First-principles data

Task: estimate the PBE result for Sc6InN7 [No. 71] (uniaxially strained by -3% along [010]).
Answer: cell parameter a 3.244 Å, lattice constant b 4.410 Å, c-axis length 22.67 Å, density ρ 4.942 g cm⁻³, mean nearest-neighbour distance 2.206 Å and shortest In–X distance (X in the first shell) 2.205 Å

Task: estimate the r2SCAN result for ordered Zr0.25Ti0.75Si0.5Ge0.5 [No. 6].
Answer: cell parameter a 5.144 Å, lattice constant b 3.679 Å, c-axis length 7.277 Å, density ρ 5.616 g cm⁻³, mean nearest-neighbour distance 2.549 Å and lattice angle β of the conventional cell 110.5 °

Task: estimate the PBEsol result for Ti4InAlC2 [P-6m2] (+1.5% biaxial strain in the (0001) plane).
Answer: cell parameter a 3.121 Å, c-axis length 13.74 Å, density ρ 5.120 g cm⁻³, mean nearest-neighbour distance 2.321 Å, shortest C–X distance (X in the first shell) 2.108 Å and largest C–ligand distance in the first coordination shell 2.123 Å

Q: What does PBEsol give for MgCu2 Laves phase ((111)-plane biaxial strain: -0.75%)?
A: The cell parameter a is 6.920 Å, the density ρ is 6.070 g cm⁻³, the mean nearest-neighbour distance is 2.580 Å, the shortest Cu–X distance (X in the first shell) is 2.436 Å, the largest Cu–ligand distance in the first coordination shell is 2.457 Å and the strain along the (111) plane normal is 0.567 %.
Experimentally, unstrained MgCu2 (Fd-3m) has a density of 5.76 g/cm³ (single crystal, 298 K). Experimentally, unstrained MgCu2 (cubic Laves, MgCu2 type, Fd-3m) has a = 7.05 Å.